crystal  symmetry  case  method  remark  magnetization M [μ_B/atom]
MnFeCoPd  P4mm  -  HSE06  -  2.24
V3CrAl5  Imm2  -  vdW-DF2  doubtful: the cell isn't fully relaxed  0.10
FeCo5Ga6  Immm  (001) surface, 6.0 Å film  HSE06  -  0.90
Cu2IrBr6  R-3  -  rVV10  -  0.11
Cr$_2$FeSe$_4$(010) slab  C2/m, no. 12  9.0 Å film  HSE06  -  1.43
Al$_5$Co$_2$Ta(100) slab  I4/mmm, no. 139  3.9 Å film  HSE06  -  0.39
K2NiO2  -  (110) film, about 11 Å thick, with Mn for the outermost Ni  r²SCAN  -  0.70
Mn$_3$PdPt$_2$Fe$_2$  C2/m, no. 12  -  PBEsol  -  1.96
Sn$_4$CoMn  -  film with its surfaces parallel to the (100) planes, about 10 Å thick  HSE06  -  0.91
NiBa$_2$F$_6$  P$\bar{3}$m1, no. 164  -  LDA+U  -  0.22
CrNbF6  P4/mmm  -  PBEsol  -  0.22
MnTiSc$_2$Si$_2$(001) slab  P$\bar{4}$m2, no. 115  7.0 Å film  r²SCAN  doubtful  0.19
Cu2V2O7  Fdd2  (010) surface, 10.2 Å film  WC  not the ground state  0.00
EuAgSeF  P4/nmm  (101) surface, 11.1 Å film  PBEsol  -  1.74
NiCoFe$_{10}$Mn$_2$  Amm2, no. 38  -  SOGGA  doubtful  1.37
ZnCoMn$_2$(110) slab  F$\bar{4}$3m, no. 216  6.0 Å film  r²SCAN  -  2.11
LaCrS3  Pnma  -  PBEsol+U  -  0.60
RuPu(110) slab  Pm$\bar{3}$m, no. 221  7.0 Å film  LDA  doubtful  2.18
Ga$_5$Mn$_2$  -  film with its surfaces parallel to the (100) planes, about 9 Å thick, with Al for the outermost Ga  PBEsol  -  0.67
CrSeI  P21/m  -  LDA  -  1.00
Np$_2$Se$_5$  P4$_2$/nmc, no. 137  -  rVV10  doubtful: the k-mesh, or the interpolation on it, may be too coarse  0.91
Sn$_2$VTi$_2$S$_{10}$  C2/m, no. 12  -  LDA  -  0.07
neptunium tetrachloride (NpCl$_4$)  I4$_1$/amd, no. 141  -  PBEsol  -  0.60
CuRhSr$_2$O$_6$  -  film with its surfaces parallel to the (100) planes, about 10 Å thick, with N for the outermost O  r²SCAN  -  0.30